{"formula": "tetragonal P42/nmc HfO2 with Si and Sn substituting 3.12% and 3.12% of the cations, respectively", "case": "stress-free, one quasi-random Hf30SiSnO64 cell", "xc": "r2SCAN+rVV10", "remark": "the tetragonal cell is distorted, and is tetragonal only on average", "Z*(Si), mean [e]": 3.83, "Z*(Hf), mean [e]": 5.21, "Z*(Sn), mean [e]": 4.34, "Z*(O), mean [e]": -2.57}
{"formula": "tetragonal P42/nmc ZrO2 with Si and Ce substituting 6.25% and 6.25% of the cations, respectively", "case": "stress-free, one quasi-random Zr28Si2Ce2O64 cell", "xc": "r2SCAN+rVV10", "remark": "the tetragonal cell is distorted, and is tetragonal only on average; the cell is held, and may deform if free", "Z*(Si), mean [e]": 3.88, "Z*(Zr), mean [e]": 5.43, "Z*(Ce), mean [e]": 5.44, "Z*(O), mean [e]": -2.67}
{"formula": "polar Pca2₁ phase of ZrO2 with 6.25 cat.% Si", "case": "(111) film at 0% biaxial strain, one quasi-random Zr30Si2O64 cell", "xc": "r2SCAN+rVV10", "Z*(Si), mean [e]": 4.16, "Z*(Zr), mean [e]": 5.34, "Z*(O), mean [e]": -2.63}
{"formula": "tetragonal (P42/nmc) Hf0.5Zr0.5O2 with Si on 6.25% of the cation sites", "case": "clamped to the polar phase's (001) plane at 0% biaxial strain, in its own lowest orientation, one quasi-random Hf15Zr15Si2O64 cell", "xc": "r2SCAN+rVV10", "remark": "the tetragonal cell is distorted, and is tetragonal only on average", "Z*(Si), mean [e]": 3.92, "Z*(Hf), mean [e]": 5.21, "Z*(Zr), mean [e]": 5.29, "Z*(O), mean [e]": -2.59}
{"formula": "polar Pca2₁ phase of ZrO2 with 3.12 cat.% Si", "case": "stress-free, one quasi-random Zr31SiO64 cell", "xc": "r2SCAN+rVV10", "Z*(Si), mean [e]": 4.39, "Z*(Zr), mean [e]": 5.37, "Z*(O), mean [e]": -2.67}
{"formula": "tetragonal P42/nmc ZrO2 with Si and Sn substituting 6.25% and 6.25% of the cations, respectively", "case": "stress-free, one quasi-random Zr28Si2Sn2O64 cell", "xc": "r2SCAN+rVV10", "remark": "the tetragonal cell is distorted, and is tetragonal only on average; the cell is held, and may deform if free", "Z*(Si), mean [e]": 3.88, "Z*(Zr), mean [e]": 5.38, "Z*(Sn), mean [e]": 4.57, "Z*(O), mean [e]": -2.62}
{"formula": "orthorhombic Pca2_1 HfO2 doped with Si on 6.25% of the cation sites, with uncompensated vacancies on 3.12% of the O sites", "case": "stress-free, one quasi-random Hf30Si2O62 cell", "xc": "r2SCAN+rVV10", "Z*(Si), mean [e]": 4.38, "Z*(Hf), mean [e]": 5.05, "Z*(O), mean [e]": -2.59}
{"formula": "HfO2 in the tetragonal P42/nmc phase with 6.25% silicon substitution on the cation sublattice", "case": "clamped to the polar phase's (001) plane at +1% biaxial strain, in its own lowest orientation, one quasi-random Hf30Si2O64 cell", "xc": "r2SCAN+rVV10", "remark": "the tetragonal cell is distorted, and is tetragonal only on average", "Z*(Si), mean [e]": 3.91, "Z*(Hf), mean [e]": 5.14, "Z*(O), mean [e]": -2.53}